Calculated properties

Task: estimate the r2SCAN+U result for a (011)-oriented Co$_{2}$(SeO$_{3}$)F$_{2}$ surface (Pnma, no. 62) (O-terminated, with Se beneath).
Answer: site-projected magnetic moment of the outermost Co atoms 2.56 μB